At the HSE06 level, hexagonal PtSiTi (space group P6̄2m, No. 189) (remark: doubtful: it includes the strain energy of another functional's geometry) shows a formation energy per atom of -1.09 eV/atom. At the PBEsol level, hexagonal CsPZn (space group P6₃/mmc, No. 194) shows a formation energy per atom of -0.41 eV/atom. At the PET-OMAD-S (machine-learned potential) level, cubic CuMgPt₆ (space group Fm3̄m, No. 225) shows a formation energy per atom of -0.33 eV/atom. According to r2SCAN+D3(BJ), monoclinic As₂BiPS₆ (space group Pm, No. 6) has a formation energy per atom of -0.22 eV/atom. At the AM05 level, cubic InLiPtZr (space group F4̄3m, No. 216) shows a formation energy per atom of -0.76 eV/atom. According to PBEsol, cubic AlIrNbTi (space group F4̄3m, No. 216) (remark: not the ground state) has a formation energy per atom of -0.44 eV/atom. At the r2SCAN+rVV10 level, orthorhombic Fe₅Si (space group Cmmm, No. 65) (remark: doubtful: it includes the strain energy of another functional's geometry) shows a formation energy per atom of -0.14 eV/atom. According to HSE06, triclinic Cl₄CrF₂W (space group P1̄, No. 2) (remark: doubtful: it includes the strain energy of another functional's geometry) has a formation energy per atom of -1.51 eV/atom. According to HSE06, orthorhombic Al₂As₂InN (space group Imm2, No. 44) (remark: doubtful: it includes the strain energy of another functional's geometry) has a formation energy per atom of -0.53 eV/atom. According to PBEsol, cubic AlPt₂V (space group Fm3̄m, No. 225) has a formation energy per atom of -0.58 eV/atom. According to vdW-DF2, RbGeSbI6 (space group P312) (remark: doubtful: it relaxed to a cell whose proportions differ from the given one's by over 8%) has a formation energy per atom of -1.10 eV/atom. At the MS1 level, orthorhombic AlB₃P₂Sb₂ (space group Cmm2, No. 35) shows a formation energy per atom of 0.15 eV/atom.